Computed values

At the PBEsol level, TlAlW2O8 (P-3m1) (remark: doubtful: two programs disagree under PBEsol) shows a k (193 nm) of 1.023. According to HSE06, trigonal Ba3P2O2S6 (P-3m1, No. 164) has a computed Eg (direct) of 3.154 eV. According to PBEsol, cubic Cu4Al (P213, No. 198) (+3% biaxial strain in the (001) plane, other dimensions held) has a reflectivity at 589 nm of 68.74 %, a refractive index at 589 nm of 2.385, a k (589 nm) of 4.366, a refractive index at 193 nm of 1.104 and a k (193 nm) of 1.765. At the PBEsol level, orthorhombic InWN3 (Pmc21, No. 26) (+1% biaxial strain in the (001) plane) shows a median energy of optical excitations of 3.583 eV, a total energy per atom referenced to zero strain of 1.506 meV/atom and an average of the two in-plane principal stresses (tension taken as positive) of 1.921 GPa. At the HSE06 level, rhombohedral Li7TaO6 (R3, No. 146) (+1.5% shear strain between [11-20] and [1-100]) shows a ⟨dNN⟩ of 1.915 Å, a minimum first-shell distance around Ta of 1.977 Å and a longest Ta bond length in the first coordination shell of 2.026 Å. At the r2SCAN-L level, TiTa4Hf5 (P4/mmm) shows a heat of formation of 0.19 eV per atom. At the TM level, orthorhombic Nb3WPt8 (Immm, No. 71) (remark: doubtful: it includes the strain energy of another functional's geometry) shows a heat of formation of -0.53 eV per atom. At the LDA (VWN) level, Cu2RhCo4Ni (P4/mmm) shows a computed band-gap energy of 0.00 eV. At the PBEsol+DMFT level, WC-type NbN (P-6m2, No. 187) (+4.5% shear strain between [11-20] and [1-100]) shows a max. long-lived d moment (PM state) of 0.000 μB, a max. instantaneous d moment of 1.567 μB and a quasiparticle mass enhancement factor m*/mb of 1.069. According to PBEsol, tetragonal Mn5FeCo4 (P4/mmm, No. 123) has a heat of formation of 0.04 eV per atom. According to MACE-MPA-0 (machine-learned potential), triclinic Ag2ZnSnS2Te2 (P1, No. 1) has a polycrystalline transverse sound velocity of 1.143 km/s and a ΘD (elastic) of 126.3 K. According to HSE06, hexagonal Mn3CdGe2 (P6/mmm, No. 191) has a net magnetic moment μ of 1.62 μB per atom.